Computed values

| Formula | Symmetry | Functional | Result |
|---|---|---|---|
| LiThSb | P4/nmm | PBEsol | phonon-limited resistivity at 300 K along the best direction 50.93 μΩ cm; ratio of the highest to the lowest resistivity by direction 1.07; phonon-limited resistivity at 77 K by Ziman's formula 9.41 μΩ cm; rise of the phonon-limited resistivity with temperature at 300 K 0.36 % per K; Drude lifetime of the electrons at 300 K 11.8 fs; plasma energy in PBEsol 2.82 eV |
| hexagonal Ga<sub>2</sub>HgPt<sub>3</sub> | P6/mmm, no. 191 | r2SCAN | phonon-limited resistivity at 300 K along the best direction 5.76 μΩ cm; ratio of the highest to the lowest resistivity by direction 4.37; phonon-limited resistivity at 77 K by Ziman's formula in r2SCAN 2.46 μΩ cm; rise of the phonon-limited resistivity with temperature at 300 K in r2SCAN 0.35 % per K; Drude lifetime of the electrons at 300 K in r2SCAN 12.0 fs; plasma energy in r2SCAN 5.87 eV |